KSrHfTaN<sub>4</sub> (P2/m) / r2SCAN meta-GGA / average volume per atom: 14.1 Å³ per atom
Ti<sub>2</sub>InSnC (R3m) / r2SCAN meta-GGA / shear modulus G: 74.1 GPa / Young's modulus: 183 GPa
La<sub>4</sub>O<sub>4</sub>SeS<sub>2</sub> (Amm2) / r2SCAN meta-GGA / E<sub>form</sub>: -3.14 eV per atom
CsCu<sub>8</sub> (P-3m1) / r²SCAN+rVV10 / average volume per atom: 21.0 Å³ per atom
RaNb<sub>2</sub>O<sub>6</sub> (Fd-3m) / HSE06 hybrid DFT / calculated minimum direct band gap: 4.82 eV
CdAl<sub>3</sub>PbAs<sub>5</sub> (P1), (11-3)-oriented surface / r2SCAN meta-GGA / E<sub>surf</sub>: 0.74 J/m^2
KY<sub>2</sub>PaO<sub>6</sub> (P-3m1) / r²SCAN+rVV10 / bulk elastic modulus: 113 GPa
Y<sub>15</sub>ThO<sub>24</sub> (R-3) / r2SCAN meta-GGA / E<sub>form</sub>: -3.84 eV per atom
ScNi3 (Cmcm) / r2SCAN meta-GGA / shear modulus G: 72 GPa / Young's modulus: 188 GPa
LaMg2Ni9 (R-3m), (01-15) surface / r2SCAN meta-GGA / vacuum work function: 3.67 eV
Sc<sub>2</sub>N (R-3m) / r2SCAN meta-GGA / surface energy γ of the lowest-energy face in its most stable termination: 1.48 J/m^2 / work function ϕ of the energetically favoured termination of the easiest-to-form crystal face: 4.30 eV
Na(NH<sub>3</sub>)I (P2<sub>1</sub>/m) / r²SCAN+rVV10 / theoretical density: 2.74 g/cm^3 / energy relative to competing phases: 7 meV atom⁻¹ / E<sub>coh</sub> per atom: 3.13 eV per atom
Ca<sub>2</sub>Hf<sub>7</sub>O<sub>16</sub> (R-3) / r2SCAN meta-GGA / bulk elastic modulus: 195 GPa
PrNiSb (F-43m), (110)-oriented surface, spin polarization neglected / r²SCAN+rVV10 / E<sub>surf</sub>: 1.36 J/m^2
Zr<sub>5</sub>Mo<sub>2</sub>Si<sub>2</sub>C<sub>6</sub> (P6<sub>3</sub>/mmc) / r2SCAN meta-GGA / magnetization M: 0.00 μ_B/atom
CsK<sub>2</sub> (Fd-3m) / r2SCAN meta-GGA / theoretical density: 1.26 g/cm^3 / E<sub>coh</sub> per atom: 0.80 eV per atom
NdCuO3 (Pbcm) / HSE06 hybrid DFT (remark: 4f levels left out) / calculated VBM–CBM gap: 2.42 eV
Mg<sub>3</sub>AsN (P6<sub>3</sub>/mmc) / r²SCAN+rVV10 / E<sub>form</sub>: -0.87 eV per atom
W3Ni4Pt2 (Immm) / r2SCAN meta-GGA / theoretical density: 16.41 g/cm^3 / E<sub>coh</sub> per atom: 6.13 eV per atom / D(E<sub>F</sub>): 0.58 per eV per atom
RbAgTe (P4/nmm), (001) surface / r²SCAN+rVV10 / ionization potential (semilocal DFT): 2.18 eV / depth of the conduction band minimum below the vacuum level in semilocal DFT: 0.85 eV
potassium bismuthate (KBiO<sub>3</sub>) (R-3c) / HSE06 hybrid DFT / magnetization M: 0.00 μ_B/atom
CaAl3 (Pm-3m) / r2SCAN meta-GGA / E<sub>form</sub>: -0.14 eV per atom
wurtzite BeSe (P63mc) / r2SCAN meta-GGA / theoretical density: 4.24 g/cm^3 / energy relative to competing phases: 7 meV atom⁻¹ / E<sub>coh</sub> per atom: 4.09 eV per atom [measured: BeSe (F-43m): cohesive energy = 725 kJ/mol (heats of formation); BeSe (sphalerite, F-43m): density = 4.315 g/cm³]
NZP-type sodium zirconium arsenate / r2SCAN meta-GGA / bulk elastic modulus: 83 GPa
D019 WIr<sub>3</sub>, (10-13)-oriented surface / r2SCAN meta-GGA / E<sub>surf</sub>: 3.16 J/m^2
MnTi<sub>3</sub>N<sub>4</sub> (Pm-3m) / r2SCAN meta-GGA / calculated VBM–CBM gap: 0.00 eV
gallium monoxide (GaO) (Pbca) / r2SCAN meta-GGA / average volume per atom: 14.4 Å³ per atom
orthorhombic palladium monosilicide / r2SCAN meta-GGA / magnetization M: 0.00 μ_B/atom
Y2S3 (Fddd), (010) surface / the study of adsorption in HSE06 (starting from r²SCAN's structures) / ΔE_S* (HSE06): 0.07 eV
Sr<sub>2</sub>GeAs<sub>2</sub> (Pmc2<sub>1</sub>) / r²SCANh / average volume per atom: 28.5 Å³ per atom
Ba<sub>3</sub>AgRu<sub>2</sub>O<sub>9</sub> (P6<sub>3</sub>/mmc), (0001)-oriented surface / r2SCAN meta-GGA / E<sub>surf</sub>: 0.62 J/m^2
Ca<sub>10</sub>CoCr<sub>9</sub>O<sub>38</sub>(O<sub>2</sub>) (C2) / r²SCAN+U / theoretical density: 3.16 g/cm^3